Computed values

With r²SCAN+rVV10, we obtain for La2PbBr2 in R-3m a theoretical density of 5.95 g/cm3, a formation energy with respect to competing phases of 16 meV atom⁻¹ and a cohesive energy E_c of 4.49 eV per atom. With r²SCAN+U, we obtain for V2Co2O7 in P21/c a theoretical density of 4.28 g/cm3 and a formation energy with respect to competing phases of -8 meV atom⁻¹. Calculations on Ga2CuAsS2 in I-4m2 with r²SCAN+rVV10 yield a theoretical density of 4.80 g/cm3, a formation energy with respect to competing phases of 39 meV atom⁻¹ and a cohesive energy E_c of 3.82 eV per atom. Calculations on CaLiI3 in R-3 with r²SCAN+rVV10 yield a theoretical density of 4.04 g/cm3, a formation energy with respect to competing phases of 23 meV atom⁻¹ and a cohesive energy E_c of 3.26 eV per atom. Calculations on BiScB2O6 in R-3 with r²SCAN yield a theoretical density of 5.41 g/cm3, a formation energy with respect to competing phases of -4 meV atom⁻¹ and a cohesive energy E_c of 6.21 eV per atom. Calculations on Au4Pd4Mg in I4/mmm (NM calculation) with r²SCAN yield a theoretical density of 14.17 g/cm3, a cohesive energy E_c of 3.84 eV per atom and a N(E_F) of 0.324 per eV per atom. With r²SCAN, we obtain for Y2Rh2Au in Cmmm a theoretical density of 9.25 g/cm3, a formation energy with respect to competing phases of 62 meV atom⁻¹, a cohesive energy E_c of 5.31 eV per atom and a N(E_F) of 0.45 per eV per atom. Calculations on ordered MgTe0.25Se0.75 in R-3m with r²SCAN+rVV10 yield a theoretical density of 4.42 g/cm3, a formation energy with respect to competing phases of 34 meV atom⁻¹ and a cohesive energy E_c of 3.56 eV per atom. With r²SCAN+D4, we obtain for C4S2F12 in P21/c a theoretical density of 2.49 g/cm3 and a formation energy with respect to competing phases of 302 meV atom⁻¹. Calculations on SnRh2 in Pnma with r²SCAN yield a theoretical density of 11.42 g/cm3, a formation energy with respect to competing phases of -12 meV atom⁻¹, a cohesive energy E_c of 5.09 eV per atom and a N(E_F) of 0.55 per eV per atom. With r²SCAN+rVV10, we obtain for Cs2N3Cl in P4/mbm a theoretical density of 3.77 g/cm3, a formation energy with respect to competing phases of 1 meV atom⁻¹ and a cohesive energy E_c of 3.82 eV per atom. With r²SCAN, we obtain for Ga4Eu in I4/mmm a theoretical density of 7.09 g/cm3, a formation energy with respect to competing phases of -41 meV atom⁻¹, a cohesive energy E_c of 3.21 eV per atom and a N(E_F) of 0.27 per eV per atom.